Simulation summary

At the HSE06+D3 level, PbRuO3 (lead ruthenium oxide) (space group No. 11) (at 2 GPa) (remark: doubtful) shows a CBM effective mass of 1.25 m_e.

According to GW (G₀W₀@PBEsol), BeZnSeTe (space group No. 46) has a calculated band gap of 2.4 eV.

At the PBEsol level, Pt8Ge (platinum germanide) (space group No. 139) (on the lattice of Ru8Ge) shows a calculated band gap of 0.0 eV.

According to PBEsol, C4H12Cl2CoN20 (space group No. 104) (at 4 GPa) has a magnetization M of 0.0 μ_B/atom.

According to HSE06, C54 TiSi2 (space group Fddd) (+2.25% shear strain between [100] and [001]) has a DOS near E_F (about ±0.2 eV) of 0.267 states/eV per atom.

At the r2SCAN level, intermetallic AuPd4In (space group No. 65) shows a volume per atom of 16 Å³ per atom.

According to PBEsol, Ba3SrNi4O8 (barium strontium nickel oxide) (space group No. 44) has a volume per atom of 15 Å³ per atom.

At the PBE0-1/3 level, BeCd5Te6 (beryllium cadmium telluride) (space group No. 156) shows a calculated E_g (direct) of 2.869 eV.

According to MACE-MPA-0 (machine-learned potential), LaTaN2O (space group No. 154) has a frequency of the lowest Γ-point optical mode (negative values denote imaginary frequencies) of -112.3 1/cm.

According to HSE06, Cd3Sn3S4Se2 (space group No. 12) has a calculated E_g (direct) of 1.030 eV.

At the PBEsol level, BaLaFeSnO6 (space group No. 7) (remark: not the ground state) shows a magnetization M of 0.5 μ_B/atom.

According to r2SCAN+rVV10, TiZrSnS6 (titanium zirconium tin sulfide) (space group No. 146) has a calculated E_g (direct) of 1.083 eV.